Simulation summary

crystal; system; method; remark; result
gallium arsenide; cobalt substitutional on gallium, charge -1, 3 unpaired electrons, no free-carrier scattering, 1e20 defects/cm³; HSE06 (partly with r²SCAN force constants) + T-matrix and Boltzmann transport; "the same calculation in r2SCAN missed its lab check on dopants that give free carriers; the defect's scattering is probably a little low; leaves out scattering by the defect's spin or reorientation; the change in the bonds probably reaches beyond the atoms calculated"; "lattice thermal conductivity at 200 K 61.8 W/(m K); lattice thermal conductivity at 400 K 29.9 W/(m K); lattice thermal conductivity at 600 K 19.3 W/(m K)"
the reaction Al(N(CH3)2)(CH3)* → Al(N(CH3)2)* + CH3* on Al-terminated Al3Ta(110); -; harmonic transition-state theory on RPBE//rev-vdW-DF2; -; "log10 of the forward rate constant in s⁻¹ (200 °C) 0.6; log10 of the forward rate constant in s⁻¹ (300 °C) 2.6; log10 of the forward rate constant in s⁻¹ (400 °C) 4.0; log10 of the backward rate constant in s⁻¹ (300 °C, per site at unit coverages) 9.3"